| Crystal | System | Theory | Remark | Result |
|---|---|---|---|---|
| elementary step cyclo[C(CHCH3)CHCHCHCH]* + O* -> cyclo[C(CHCH2)CHCHCHCH]* + OH* on the Ni(111) surface | - | r2SCAN+rVV10//rev-vdW-DF2 | not checked against measurements | reaction energy at infinite separation of the adsorbed species -0.34 eV |
| elementary step *Ti(NH2)F2 → *Ti(HF)(NH)F on the N/Ti-terminated (100) surface of TiN | - | rev-vdW-DF2 | this method puts whole depositions too far uphill | reaction energy at infinite separation of the adsorbed species 2.16 eV |
| bare Ru(0001) surface | reaction Ru(C6H6)(chd) → Ru(chd)* + C6H6* (Ru(C6H6)(chd) = (benzene)(1,3-cyclohexadiene)ruthenium) at a full inhibitor layer of bis(dimethylamino)dimethylsilane (bound by SiMe2(NMe2)2 → SiC6H17N2* + ½ H2; 1.9 per nm²), in-plane cell area 1.57 nm² | rev-vdW-DF2//r2SCAN+rVV10 | not checked against measurements; the inhibitors move aside, over an unknown barrier | adsorbed-product state energy with respect to the isolated reactants -0.53 eV |
| HfO2(-111) (monoclinic phase, bare surface) | etch step SF4(g) → F (on 1 Hf) + SF3 (on 2 Hf and 1 O) (SF4 breaking its S-F bond), 1.31 nm² slab cell | rev-vdW-DF2//r2SCAN+rVV10 | not checked against measurements | ΔE from the separated reactants to the product -2.61 eV |
| reaction Zr(CH3)Cp2* → Zr(CH3)(Cp)* + (Cp)* on Si-terminated ZrSi2(021) (axes c < a < b) | - | rev-vdW-DF2 | this method puts whole depositions too far uphill | reaction energy at infinite separation of the adsorbed species -0.24 eV |
| bare Mo(110) surface | reaction Ru(tmm)(CO)3 → C7H5O3Ru* + H* (by C-H scission; Ru(tmm)(CO)3 = tricarbonyl(trimethylenemethane)ruthenium) at a full inhibitor layer of acetic acid (bound by AcOH → C2H3O* + O* + ½ H2; 3.9 per nm²), less one molecule per cell,, in-plane cell area 1.54 nm² | r2SCAN+rVV10 | not checked against measurements; no path to this product was searched | adsorbed-product state energy with respect to the isolated reactants -0.87 eV |
| the reaction NH3* + Cl* → NH2* + HCl* on Ir(111) | - | r2SCAN+rVV10//rev-vdW-DF2 | not checked against measurements | reaction energy at infinite separation of the adsorbed species 1.61 eV |
| scission of surface-bound CCHCHC into surface-bound CHCHC and a carbon adatom on Rh(111) | - | optB88-vdW//rev-vdW-DF2 | not checked against measurements | reaction energy at infinite separation of the adsorbed species 0.56 eV |
| β-Si3N4(0001) with 6.0 NH2 and 6.0 NH per nm² | reaction N-H* + HfBr4 → N-HfBr3* + HBr (first ligand exchange), 1.50 nm² cell | r2SCAN+rVV10 | not checked against measurements | E_rxn (separated products vs. separated reactants) -0.05 eV; E(separated products, best site found) − E(separated reactants) -0.79 eV; ΔE_rxn from the separated reactants to the adsorbed products, prior to desorption -0.79 eV; E_des of the gaseous product 0.73 eV |
| amorphous SiO2 with 4.1 OH per nm² | reaction [C4H9O3P]H* + Hf(OtBu)4 → [C4H9O3P]Hf(OtBu)3* + tBuOH (Hf(OtBu)4 = tetrakis(tert-butoxo)hafnium) at a full inhibitor layer of butylphosphonic acid (bound by BuPO3H2 + OH* → PC4H10O3* + H2O; 3.4 per nm²), 1.45 nm² cell | r2SCAN+rVV10 | not checked against measurements; a chelated product may be lower; one patch of a glass that a learned potential made; the slab has a lower form | adsorbed-product state energy with respect to the isolated reactants -0.82 eV; reaction energy including product desorption, relative to the separated reactants -1.09 eV |
| splitting of chemisorbed SiHI into adsorbed SiI and a hydrogen adatom on Si-terminated CoSi2(111) | - | rev-vdW-DF2 | not checked against measurements | reaction energy at infinite separation of the adsorbed species -0.14 eV |
| a-TiO2 slab with 4.1 surface OH per nm² | reaction [C2H5O]* + MoO2Cl2 → Cl* + [C2H5O]MoO2Cl at a full inhibitor layer of ethanol (bound by EtOH + OH* → C2H5O* + H2O; 4.1 per nm²), in-plane cell area 1.46 nm² | HSE06-D3(BJ)//r2SCAN+rVV10 | not checked against measurements; one patch of a glass that a learned potential made | reaction energy including product desorption, relative to the separated reactants 0.02 eV |
| Al(CH3)2(ads) → Al(CH3)(ads) + CH3(ads) on mixed-terminated (Al/Ni) NiAl(110) | - | RPBE//rev-vdW-DF2 | this method puts whole depositions too far uphill | reaction energy at infinite separation of the adsorbed species 0.39 eV |
| surface reaction SiHCl_ads → SiCl_ads + H_ads on CoSi(100), Co/Si termination | - | optB88-vdW//rev-vdW-DF2 | not checked against measurements | reaction energy at infinite separation of the adsorbed species 0.08 eV |
| loss of one O atom from adsorbed CHC(O)CF2O to the Cu(111) surface, leaving CHC(CF2)O* and O* | - | RPBE//rev-vdW-DF2 | not checked against measurements | reaction energy at infinite separation of the adsorbed species 1.11 eV |
| Cl-covered Ge(111) | reaction Ge2H6(g) + Cl* → GeH3* + GeH3Cl(g) (exchange with a surface group; the two bonds swap partners) at a surface Ge atom, 1.25 nm² cell | r2SCAN+rVV10 | not checked against measurements | E_rxn (separated products vs. separated reactants) -0.37 eV |
| SiH2N(C(CH3)(NCH3))(CH3)* → SiHN(C(CH3)(NCH3))(CH3)* + H* on the Co(0001) surface | - | optB88-vdW//rev-vdW-DF2 | not checked against measurements | reaction energy at infinite separation of the adsorbed species -0.14 eV |
| amorphous Si42C10O64 cell representing H-free SiOC with 9 at.% C | reaction Si-C + HF → Si-F + H-C of one molecule with one Si-C bond, min. found across such bonds | PBE0-D3(BJ) on r2SCAN+rVV10 geometries | the same calculation in r2SCAN+rVV10 missed its lab check on reaction energies; the glass is a bond-switching model | E(product) − E(empty glass) − E(free molecule) -2.43 eV |
| Si(110), with one H on each top Si atom | etch step (*Si)SiF3 + F(g) → *Si• + SiF4(g) (F• breaking the last Si-Si back bond; once the site has reacted with 2 HF), 1.25 nm² cell | RPBE//r2SCAN+rVV10 | not checked against measurements | reaction energy at infinite separation of both reactants and products -6.06 eV; ΔE_rxn (separated reactants → adsorbed products, before desorption) -5.88 eV; desorption energy (E_des) of the gas-phase product -0.18 eV |
| amorphous InGaZnO4 with 6.9 OH per nm² | reaction MoO2Cl2 → MoO2Cl* + Cl*, 1.16 nm² cell | optB88-vdW//r2SCAN+rVV10 | not checked against measurements; one patch of a glass that a learned potential made; the slab has a lower form | adsorbed-product state energy with respect to the isolated reactants -2.21 eV |
| clean alpha-Al2O3 (0001) | reaction MoF6 → MoF5* + F* (dissociative adsorption), in-plane supercell area 1.37 nm² | rev-vdW-DF2//r2SCAN+rVV10 | not checked against measurements; other bonds change too | ΔE_rxn from the separated reactants to the product -4.00 eV |
| amorphous MoO3 surface bearing 4.1 OH groups per square nanometer, a model of the native oxide on Mo metal | reaction [C2H3O2]* + Hf(NMe2)4 → NMe2* + [C2H3O2]Hf(NMe2)3* (Hf(NMe2)4 = tetrakis(dimethylamido)hafnium) at a full inhibitor layer of acetic acid (bound by AcOH + OH* → C2H3O2* + H2O; 4.1 per nm²), less one molecule per cell,, in-plane cell area 1.46 nm² | rev-vdW-DF2//r2SCAN+rVV10 | not checked against measurements; a structure isn't fully relaxed; one patch of a glass that a learned potential made; the reference layer relaxed to a lower form | adsorbed-product state energy with respect to the isolated reactants -1.73 eV |
| clean Si(001)-2×1, strained by +3.0% in its plane | reaction 2 Sb (top layer) → Sb2(g) + a dimer vacancy (desorption of a group V dimer) at the two atoms of one dimer (bare Sb and bare Sb), 2.51 nm² cell | r2SCAN+rVV10 | not checked against measurements | reaction energy to the separated products 5.93 eV |
| cleavage of fluorine from surface-bound SiFN(CH3)2, with SiN(CH3)2 and F both staying adsorbed, on tetragonal MoSi2(112) terminated by silicon | - | RPBE//rev-vdW-DF2 | not checked against measurements; the surface itself rearranges | reaction energy at infinite separation of the adsorbed species -0.14 eV |
| HCO* -> CO* + H* on RhSi(011) with the MnP structure, Si-terminated, in the b < a < c setting | - | optB88-vdW//rev-vdW-DF2 | not checked against measurements | reaction energy at infinite separation of the adsorbed species -0.27 eV |
| amorphous Si2N2O with 1.7 NH2, 3.4 OH and 3.4 NH per nm² | reaction O-H* + MoCl5 → O-MoCl4* + HCl, 1.18 nm² cell | rev-vdW-DF2//r2SCAN+rVV10 | not checked against measurements; its edge-sharing tetrahedra may be unusually reactive; one patch of a glass that a learned potential made; the slab has a lower form | adsorbed-product state energy with respect to the isolated reactants -0.72 eV; reaction energy including product desorption, relative to the separated reactants -0.68 eV; product desorption energy 0.04 eV |
| otherwise H-covered Si(001)-2×1 | reaction SiH2Cl* + H* → SiH2* + HCl(g) (elimination from an adsorbed fragment; the group's Cl leaves with the other site's H) at the two atoms of one dimer (Ge-SiH2Cl and Ge-H), 2.36 nm² cell | HSE06-D3(BJ)//r2SCAN+rVV10 | not checked against measurements; the path's product lies well above the lowest | reaction energy to the separated products 2.78 eV; reaction energy to the adsorbed products, before desorption 2.48 eV; E_des of the gaseous product 0.30 eV |
| the reaction WO2Cl2* + H* → WO2Cl* + HCl* on W(110) | - | RPBE//rev-vdW-DF2 | this method puts whole depositions too far uphill; a pose with a barely broken bond is lower | reaction energy at infinite separation of the adsorbed species 1.40 eV |
| the reaction CoH(PF2)(PF3)* → CoH(PF3)* + PF2* on Al/Co-terminated CoAl(110) | - | rev-vdW-DF2 | this method puts whole depositions too far uphill; a ligand is bound by another atom than usual; the program warned about an electronic state | reaction energy at infinite separation of the adsorbed species 0.13 eV |
| reaction Ta(N(CH3)2)5(NH)* → Ta(N(CH3)2)4(NH)* + N(CH3)2* on N-terminated ε-TaN(10-11) | - | r2SCAN+rVV10//rev-vdW-DF2 | this method puts whole depositions too far uphill | reaction energy at infinite separation of the adsorbed species -2.79 eV |
| Br atom transfer from adsorbed SiBrN(CH3)2 to the Si-terminated C54-TiSi2(111) surface, leaving SiN(CH3)2* | - | RPBE//rev-vdW-DF2 | not checked against measurements | reaction energy at infinite separation of the adsorbed species 0.20 eV |
| the reaction SiH2N(C(CH3)(NCH(CH3)2))(CH(CH3)2)* → SiHN(C(CH3)(NCH(CH3)2))(CH(CH3)2)* + H* on Ni/Si-terminated NiSi(010) (axes b < a < c) | - | RPBE//rev-vdW-DF2 | not checked against measurements | reaction energy at infinite separation of the adsorbed species -0.03 eV |